First-principles data

ordered Zr₀.₅Ti₀.₅S₂ in No. 2 was studied in LDA, where its ΔH_mix relative to TiS₂ (P21/c) and ZrS₂ (P21/c) equals 15.13 meV/atom.

Within HSE06, Zr3TiS8 in P1 (remark: doubtful: it includes the strain energy of another functional's geometry) is found to have a ΔH_mix relative to TiS₂ (P21/c) and ZrS₂ (P21/c) of 13.99 meV/atom.